When the gas-phase elimination of N,N'-dimethylacetamidine from Rh(Me-amd)(CO)2 + CH3SH, forming Rh(CH3S)(CO)2 (HMe-amd: N,N'-dimethylacetamidine, Me-amd: N,N'-dimethylacetamidinate) is calculated with PBE0-D3(BJ)//ωB97X-D3(BJ) (remark: the same calculation in ωB97M-V missed its lab check on transition metals' reaction enthalpies), the molar reaction enthalpy ΔrH at T = 298 K is 46.6 kJ mol⁻¹.